Calculated properties

In the lab, CuBr (F-43m) shows a formation enthalpy of -104.6 kJ/mol (298 K). DFT-LDA predicts that γ-CuBr (space group F-43m) (remark: doubtful: it includes the strain energy of another functional's geometry) has a formation energy of -0.43 eV per atom.
GGA-PBE gives FeMoGe (space group Pnma, orthorhombic) a formation energy of -0.06 eV per atom.
PET-OMat-S (machine-learned potential) predicts that Ni2LaP2 (space group I4/mmm, tetragonal) has a formation energy of -1.01 eV per atom.
GGA-PBE gives PdBaO2 (space group P4/mmm, tetragonal) a formation energy of -1.53 eV per atom.
PET-OMat-S (machine-learned potential) predicts that In2Al2GaAs5 (space group C2) has a formation energy of -0.35 eV per atom.
In the lab, SiO2 (α-quartz) shows a formation enthalpy of -910.7 kJ/mol (298 K, assessed for consistency with phase equilibria). GGA-PBEsol gives beta-quartz SiO2 a formation energy of -2.88 eV per atom.
DFT-LDA gives GeSiC2 (space group P-6m2, hexagonal) a formation energy of 0.65 eV per atom.
GGA-PBEsol predicts that InAg2SbO5 (space group P4mm, tetragonal) (remark: doubtful: it includes the strain energy of another functional's geometry) has a formation energy of -0.53 eV per atom.
LAK gives Al7GaP8 (space group Pm, monoclinic) (remark: doubtful: it includes the strain energy of another functional's geometry) a formation energy of -0.73 eV per atom.
MACE-MPA-0 (machine-learned potential) predicts that Ta5ZrN6 (space group C2/m, monoclinic) has a formation energy of -1.08 eV per atom.
WC predicts that Rb2TeBrF6 (space group Fm-3m) (remark: doubtful: it includes the strain energy of another functional's geometry) has a formation energy of -2.07 eV per atom.
GGA-PBEsol predicts that CdZnSi2O6 (space group R3) has a formation energy of -2.18 eV per atom.
rev-vdW-DF2 gives AlBNSb (space group P3m1, trigonal) a formation energy of 0.05 eV per atom.
GGA-PBE gives orthorhombic PdGe (remark: doubtful: it includes the strain energy of another functional's geometry) a formation energy of -0.42 eV per atom.
PET-OMat-S (machine-learned potential) predicts that Ga4PAs2Sb (space group Amm2, orthorhombic) has a formation energy of -0.26 eV per atom.
Experiment gives HfO2 (monoclinic, P21/c) a formation enthalpy of -1144.7 kJ/mol (298 K). GGA-PBEsol predicts that rutile HfO2 (space group P4_2/mnm, tetragonal) has a formation energy of -3.51 eV per atom.
GGA-PBE gives ZrTaC (space group P3m1) a formation energy of -0.59 eV per atom.
GGA-PBE gives AlScY2O6 (space group P4/mmm, tetragonal) a formation energy of -3.11 eV per atom.
GGA-PBE predicts that In2BN2As (space group Imm2, orthorhombic) (remark: doubtful: it includes the strain energy of another functional's geometry) has a formation energy of -0.02 eV per atom.
r²SCAN+SOC predicts that SnAl (space group P63/mmc) has a formation energy of 0.32 eV per atom.
GGA-PBEsol predicts that Au2In6Bi (space group P-3m1) has a formation energy of -0.13 eV per atom.
DFT-LDA gives AlGaY2N4 (space group Pmm2, orthorhombic) (remark: doubtful: it includes the strain energy of another functional's geometry) a formation energy of -1.32 eV per atom.
MACE-MPA-0 (machine-learned potential) predicts that PdNi3SiGe3 (space group Pm) has a formation energy of -0.37 eV per atom.
GGA-PBE gives PbSn (space group R-3m) a formation energy of 0.04 eV per atom.